In₄SiGe₃O₁₄ (#166) (-2% [11̄00] uniaxial strain) was studied in DFT (PBE), where its me* equals 0.20 m_e.

Within DFT (PBEsol), InGaN2 (P-4m2) (remark: doubtful: the gap is so narrow that the bands may be inverted) is found to have a me* of 0.05 m_e.

As measured, unstrained BaTiO3 (phase not stated) has an electron mass of 10 m_e (smallest effective mass, slightly oxygen-deficient). Within GLLB-SC, rhombohedral barium titanate ((0001) in-plane biaxial strain of +1%) is found to have a me* of 1.50 m_e.

Within PBE+D3(BJ), alpha-magnesium sulfate (under +5.4% shear between [010] and [100]) is found to have a me* of 0.49 m_e.

SnSiP₂ (#160) was studied in GLLB-SC, where its me* equals 0.35 m_e.

Within DFT (PBE), PbHgS2 (R3m) is found to have a me* of 0.24 m_e.

Cu₈O₃S (#111) (-1% [110] uniaxial strain) was studied in DFT (PBEsol), where its me* equals 0.35 m_e.

SrZrO3 (Pm-3m) (at 20 GPa) was studied in DFT (PBEsol), where its me* equals 0.45 m_e.

Within DFT-LDA, In₂AlGaMg₂O₈ (#6) (+3% strain along [001], no Poisson relaxation) is found to have a me* of 0.24 m_e.

Within DFT (PBE), Cs₂Pb₂Cl₃I₃ (#25) is found to have a me* of 0.27 m_e.

HfZrTi₂O₈ (#21) was studied in GLLB-SC (remark: doubtful), where its me* equals 1.07 m_e.

AlBN₂ (#115) ((001) plane strained biaxially by -3.6%, remaining dimensions unchanged) was studied in LDA (VWN), where its me* equals 0.50 m_e.